Computed values

## Mg-La compound Mg7La (P4/mmm), +2% (001) biaxial strain
SevenNet-l3i5 (machine-learned potential) results
wavenumber of the lowest-lying optical phonon at the Brillouin zone centre (negative if imaginary): 62.79 1/cm

## RuIr (P-6m2), -3.6% biaxial strain in the (0001) plane, other dimensions held
PBE results
wavenumber of the lowest-lying optical phonon at the Brillouin zone centre (negative if imaginary): 165.6 1/cm

## GeSiTi2 (P2/m), uniaxial strain ∥ [100]: -3.6%
r²SCAN results
wavenumber of the lowest-lying optical phonon at the Brillouin zone centre (negative if imaginary): 104.0 1/cm

## CdZnS2 (cadmium zinc sulfide) (P3m1)
PBEsol results
wavenumber of the lowest-lying optical phonon at the Brillouin zone centre (negative if imaginary): 49.19 1/cm
average electronic part of the relative permittivity: 6.188

## ZrO2 (zirconium oxide) (P42/nmc), under an applied pressure of 2 GPa
PBE results
wavenumber of the lowest-lying optical phonon at the Brillouin zone centre (negative if imaginary): 88.15 1/cm
average electronic part of the relative permittivity: 5.500
n∞ (orientational average): 2.345
linear birefringence (e-ray index minus o-ray index): -0.149
lab value: ZrO2 (phase not stated) at ambient pressure: size of the birefringence = 0.07; ZrO2 (tetragonal, P42/nmc): refractive index = 2.05 (film, visible region, approximate); ZrO2 (tetragonal, P42/nmc) at ambient pressure: electronic permittivity = 4.9 (average over directions)

## NaMgAlSe3 (sodium magnesium aluminum selenide) (C2/c)
PBEsol results
wavenumber of the lowest-lying optical phonon at the Brillouin zone centre (negative if imaginary): -153.3 1/cm

## In3PAsSb (Cm)
PBE+D4 results
wavenumber of the lowest-lying optical phonon at the Brillouin zone centre (negative if imaginary): 41.41 1/cm

## S (P3221), +0.75% biaxial strain in the (0001) plane
r2SCAN+D3(BJ) results
wavenumber of the lowest-lying optical phonon at the Brillouin zone centre (negative if imaginary): 21.71 1/cm

## Mg4V2O9 (magnesium vanadium oxide) (P-3c1)
PBE results
wavenumber of the lowest-lying optical phonon at the Brillouin zone centre (negative if imaginary): 70.88 1/cm

## GeSi2Sn (P3m1), -2% (0001) biaxial strain
GFN1-xTB (tight binding) results
wavenumber of the lowest-lying optical phonon at the Brillouin zone centre (negative if imaginary): 35.92 1/cm

## SnS2 (tin sulfide), sheet
PBE+D3(BJ) results
wavenumber of the lowest-lying optical phonon at the Brillouin zone centre (negative if imaginary): 192.8 1/cm

## alpha-CTa2 (P-3m1), -2% (0001) biaxial strain
PBEsol results
wavenumber of the lowest-lying optical phonon at the Brillouin zone centre (negative if imaginary): 133.1 1/cm

## Mg2SSe (R-3m), +1.2% biaxial strain in the (11-20) plane
PBEsol results
wavenumber of the lowest-lying optical phonon at the Brillouin zone centre (negative if imaginary): 125.6 1/cm

## epsilon-InSe, -1% (0001) biaxial strain
PBE+D3(BJ) results
wavenumber of the lowest-lying optical phonon at the Brillouin zone centre (negative if imaginary): 19.58 1/cm

## PbAl2SnO6 (lead aluminum tin oxide) (Fm-3m)
PET-OMat-S (machine-learned potential) results
wavenumber of the lowest-lying optical phonon at the Brillouin zone centre (negative if imaginary): -304.3 1/cm

## Ba-Pd-Bi compound BaPd2Bi2 (P4/mmm)
PBEsol results
wavenumber of the lowest-lying optical phonon at the Brillouin zone centre (negative if imaginary): 13.53 1/cm